Computed values

At the r²SCAN level, the (001) surface of BaLaSn (space group I4/mmm) shows an E_surf of 0.3 J m⁻². At the r2SCAN+rVV10 level, a (10-13)-oriented GeSiTe3 surface (space group P-31m) shows an E_surf of 0.3 J m⁻².